Calculated properties

[N12] cubic AlAu4 (P213, #198), (001) face, 6.9 Å film (remark: doubtful: it includes the strain energy of another functional's geometry): γ_surf = 1.10 J m⁻²
[DFT (r2SCAN)] orthorhombic Zn2Fe (Cmcm, #63), (001) face, 6.3 Å film: γ_surf = 1.36 J m⁻²
[DFT (PBEsol)] tetragonal TaAgO3, (101) face, 4.8 Å film: γ_surf = 0.58 J m⁻²
[DFT (PBEsol)] orthorhombic Ni2PtCo3Fe4 (Amm2, #38), (010) face, 3.6 Å film: γ_surf = 2.72 J m⁻²